Q: What does DFT (r2SCAN) give for Sr2NiAuAs2 (P-6m2)?
A: The electric field gradient Vzz at Sr is -1.73 ×10²¹ V/m², the Sr-site field-gradient asymmetry parameter is 0.00, the magnitude of CQ(Sr) is 12.8 MHz, the maximum strontium nuclear quadrupole resonance (NQR) frequency is 2.13 MHz, the electric field gradient Vzz at Ni is -1.31 ×10²¹ V/m² and the Ni-site field-gradient asymmetry parameter is 0.00.

Task: estimate the DFT (r2SCAN) result for Ti2Nb3Ge3 (Cmcm).
Answer: electric field gradient Vzz at Ti -2.65 ×10²¹ V/m², Ti-site field-gradient asymmetry parameter 0.67, magnitude of CQ(Ti) 15.8 MHz and maximum titanium nuclear quadrupole resonance (NQR) frequency 3.23 MHz

Task: estimate the r2SCAN+rVV10 result for PdCo₅La₁₂ (C2/m, No. 12).
Answer: electric field gradient Vzz at Pd -1.55 ×10²¹ V/m², Pd-site field-gradient asymmetry parameter 0.12, magnitude of CQ(Pd) 24.8 MHz and maximum palladium nuclear quadrupole resonance (NQR) frequency 7.42 MHz

Q: What does r2SCAN+rVV10 give for CsLaTiS4 (P212121)?
A: The electric field gradient Vzz at Cs is 5.28 ×10²¹ V/m², the Cs-site field-gradient asymmetry parameter is 0.61, the magnitude of CQ(Cs) is 0.438 MHz, the maximum cesium nuclear quadrupole resonance (NQR) frequency is 0.090 MHz, the electric field gradient Vzz at La is 6.31 ×10²¹ V/m² and the La-site field-gradient asymmetry parameter is 0.63.